DFT results

r²SCAN gives Ca2PdGa6 (P-3m1) an ε′(633 nm) of -14 and an imaginary dielectric function ε_2(633 nm) of 19.
r²SCAN predicts that SrYMg6 (Amm2) has an ε′(633 nm) of -14 and an imaginary dielectric function ε_2(633 nm) of 12.
r²SCAN predicts that Pd2AuSn4 (R-3m) has an ε′(633 nm) of -4.0 and an imaginary dielectric function ε_2(633 nm) of 23.
r²SCAN gives Rb4Hg2O (C2/m) an ε′(633 nm) of 0.81 and an imaginary dielectric function ε_2(633 nm) of 3.2.